Calculated properties

Compound  Space group  Method  Shear modulus of elasticity [GPa]  Young's modulus [GPa]
rhombohedral NiO6PdRh2  R3  r2SCAN+U  99  259
orthorhombic AsIn3Li2Si2  Imm2  r2SCAN meta-GGA  39  95
LiBe2BS4  I-4  r2SCAN meta-GGA  56  138
tetragonal Cr2O7Y2  I41/a  r2SCAN+U  99  257
rhombohedral FeH6LiNa3  R-3c  r2SCAN+rVV10  32  75
rhombohedral trifluoramine (NF3)  R3m  r2SCAN+rVV10  5  12
hexagonal GaMo3NaO8  P63mc  r2SCAN+U  74  191
rhombohedral GeIn3O6  R-3  r2SCAN meta-GGA  55  149
AgGa2AsS2  P63mc  r2SCAN meta-GGA  30  78
hexagonal GeHf4N3  P63/mmc  r2SCAN+rVV10  120  306
Cs2Cd5SnSe8  P-42m  r2SCAN+rVV10  7  19
cubic CuYZn12  Fm-3c  DFT-LDA  60  153